Computed values

Q: What does PBE give for Ca3LuGeSi5 (space group Amm2)?
A: The formation energy is -0.5 eV per atom.

Task: estimate the r2SCAN+rVV10 result for tetragonal Ba2InO3I (space group P4/nmm).
Answer: formation energy -2.4 eV per atom